At the r2SCAN+rVV10 level, the (01-12) surface of Ti3N2 [R-3c] shows a specific surface energy of 2.5 J m⁻².